Calculated properties

| Formula | Symmetry | Case | Theory | Remark | Result |
|---|---|---|---|---|---|
| 6-coordinate surface site on α-AlF3(01-12) | - | ligand transfer F* + Zn(CH3)2 → CH3* + ZnF(CH3), which hands CH3 to a top Al atom (originally bonded to 6 F), surface unit cell of 1.92 nm² | ωB97M-V//r²SCAN+rVV10 | r2SCAN+rVV10 missed its lab check on barriers; a higher saddle may lie on the way; a lower path may exist; the barrier may be largely the molecule's release from another site; the saddle may be that of another motion | activation barrier relative to the adsorbed state 2.09 eV; transition-state energy relative to the separated reactants 1.00 eV; transition-state energy relative to the adsorbed products 0.59 eV; highest overall barrier between any state and a later state, with the desorption step counted 2.09 eV |
| Ni-Al compound NiAl | Pm-3m, no. 221 | Zr_Al | r²SCAN | not checked against measurements | ΔEf relative to the most stable Zr site (Ni-rich limit set by E_f = 0 for a native defect) 0.00 eV; ΔEf relative to the most stable Zr site (Al-rich limit set by E_f = 0 for a native defect) 0.00 eV; E_f − E_f,min for Zr sites at mid-range chemical potentials 0.00 eV |
| indium arsenide InAs | - | Re_In | HSE06 | spin-orbit coupling matters here, and is left out; less sure for a partly filled d or f shell; a charge may not be stable; this method missed its lab check | (+2/+1) defect level above the top of the valence band 0.06 eV; (+2/+1) defect level below the bottom of the conduction band 0.36 eV |
| gas-phase reaction Al(CH3CH(CH2)CH3)2(acac) → Al(CH3CH(CH2)CH3)2 + acac | - | acac: acetylacetonate | r²SCAN-D4//PBE0-D3(BJ) | not checked against measurements | ΔH_rxn at 298 K 563.6 kJ mol⁻¹ |
| neutral P atom interacting with a neutral Tl atom in vacuum | - | lowest electronic state found, relative to the separated-atom limit | scalar-relativistic ωB97M-V | not checked against measurements; lacks spin-orbit coupling, which matters here | interaction potential at an internuclear distance of 1.6 Å 9.436 eV; interaction potential at an internuclear distance of 1.8 Å 2.956 eV; interaction potential at an internuclear distance of 2 Å 0.307 eV; interaction potential at an internuclear distance of 2.2 Å -1.048 eV; interaction potential at an internuclear distance of 2.4 Å -1.507 eV |
| short-circuited IrO2(100)/AlN(0001)/IrO2(100) capacitor with a wurtzite film and O-terminated electrodes | - | tFE = 8 cation layers, rutile IrO2 strained to the FE lattice, monodomain | r²SCAN+rVV10 | not checked against measurements | average out-of-plane polar displacement of cations relative to anions in the bulk 0.59 Å |
| saddle-point configuration for an inward F hop at the Si-terminated CoSi2(111) surface | - | the most weakly bound atom of an adsorbed layer of 4.0 F atoms/nm² (2 per cell), with the others left on the surface, between its most stable site up to 2.58 Å deep and that 2.58 to 5.16 Å deep | rev-vdW-DF2 | a whole plane shifted sideways, so it may depend on the slab's size; the saddle leads to a state with a displaced host atom | maximum host displacement Δr_max due to all F atoms in the cell 0.97 Å; substrate deformation energy per supercell caused by all its F atoms 3.04 eV |
| gaseous RuOI⁻ | - | quintet, anion of: iodooxoruthenium | ωB97X-D3(BJ) | - | d(Ru–O) 1.753 Å; d(Ru–I) 2.709 Å; ∠I–Ru–O 180 deg |
| OH/H-terminated Si(100)-(2×1) (one of each per dimer, all OH on the same side of the dimer row) | - | reaction MoO2Cl2 → MoOCl2(H)* + O* (in which the surface's Si-Si bond parts, with what it took from the surface in brackets), supercell area 1.18 nm², p_gas = 10 Pa | transition-state theory on rev-vdW-DF2//r²SCAN+rVV10 | this method missed its lab check on sticking probabilities; other bonds change too; with estimated vibrations | log10 of the net rate per site in s⁻¹ at 150 °C, ignoring competing reactions -6.0; log10 of the net rate per site in s⁻¹ at 250 °C, ignoring competing reactions -5.1; log10 of the net rate per site in s⁻¹ at 350 °C, ignoring competing reactions -4.5; log10 of the net rate per site in s⁻¹ at 450 °C, ignoring competing reactions -4.0 |
| single Mo adatom on Cu(100) with Ge in a quarter of its top layer | - | - | transition-state theory on r²SCAN+rVV10 | not checked against measurements; the adatom is metastable, as it's lower once it enters or rearranges the surface; the added element's arrangement is assumed; the prefactor is assumed, and may be tenfold off | kex per path, adatom ↔ surface atom (T = 25 °C) 89000 s⁻¹; kex per path, adatom ↔ surface atom (T = 100 °C) 2.9e+06 s⁻¹; kex per path, adatom ↔ surface atom (T = 250 °C) 1.6e+08 s⁻¹; kex per path, adatom ↔ surface atom (T = 400 °C) 1.4e+09 s⁻¹ |
| ZrO2 in the polar orthorhombic Pca2_1 structure with Gd replacing 6.25% and Ga replacing 6.25% of the cations, charge-balanced by vacancies on 3.12% of the O sites | - | zero external stress, one Zr28Gd2Ga2O62 SQS supercell, one domain, index 1 for the long axis and 3 for the polar axis, pointing along P relative to fluorite | HSE06 | not checked against measurements; uncertain, as one strain is very soft; functionals disagree widely | piezoelectric charge coefficient (d33) 24.3 pm/V |
| GaN (P63mc) with O on 2.78% of the N sites (1.2×10²¹ cm⁻³) | - | periodic array of neutral dopants, at the undoped r2SCAN lattice, no spin-orbit coupling | HSE06 on r²SCAN geometries | not checked against measurements | VBM shift upon doping, with host-core alignment -0.056 eV; retained spectral weight at the valence band maximum (VBM) 96 %; VBM weight on O 0.5 %; ΔEC on doping (host-core aligned) -0.295 eV; spectral weight PKm(k) of the conduction band edge state 96 %; percentage contribution of oxygen to the conduction band minimum (CBM) 2.6 % |